Compound, Space group, Case, Method, Remark, Result
(010)-oriented ordered Ga0.75Al0.25As surface, Cm, 9.9 Å thick, PBEsol+D3(BJ), -, E_vac − E_VBM 5.20 eV
(11-20)-oriented HfSiC2 surface, P3m1, 5.0 Å thick, DFT (PBEsol), -, E_vac − E_CBM 3.27 eV
BaScO2I, Cmcm, "neutral v_{I}, 30 atoms per supercell, pure elements as reference", DFT (PBEsol), -, formation enthalpy 3.35 eV
Ge3N4, I-43d, -, HSE06@PBE, -, calculated maximum bandgap in the neighbourhood of the Fermi energy 3.334 eV; calculated E_LUMO − E_HOMO 3.334 eV
Mo4S3Se4Te, Pm, -, GLLB-SC, -, calculated maximum bandgap in the neighbourhood of the Fermi energy 0.900 eV; calculated E_LUMO − E_HOMO 0.900 eV
Cs2CdF4, I4/mmm, -, DFT (PBE), -, compression modulus 32 GPa
TiMoAl10, P312, -, DFT (PBEsol), doubtful, "near-Fermi-level density of states (DOS, window half-width ≈ 0.4 eV) 0.478 states/eV per atom"
(001)-oriented β-manganese monoboride surface, -, 6.1 Å thick, DFT (PBEsol), -, "near-Fermi-level density of states (DOS, window half-width ≈ 0.2 eV) 0.766 states/eV per atom; spin polarization near E_F 27.15 %; largest atomic spin magnetic moment 2.211 μB"
Nb2CSn MAX phase, P63/mmc, "neutral Nb-on-Sn antisite, 32-atom cell", DFT (PBEsol), -, "near-Fermi-level density of states (DOS, window half-width ≈ 0.4 eV) 0.505 states/eV per atom"
(100)-oriented Mg3SSeTe surface, Imm2, 10.7 Å thick, PBE+D3(BJ), -, E_vac − E_CBM 3.19 eV
ScAu2, I4/mmm, "Mg_{Sc}, substituted fraction x = 1/9", DFT (PBEsol), -, "near-Fermi-level density of states (DOS, window half-width ≈ 0.4 eV) 0.356 states/eV per atom"
(11-20)-oriented Al2NP surface, R-3m, 9.4 Å thick, DFT (PBEsol), -, nearest-neighbor distance averaged over all atoms 2.027 angstrom; distance between the top and bottom atomic planes of the slab 9.948 angstrom; minimum interatomic distance 1.892 angstrom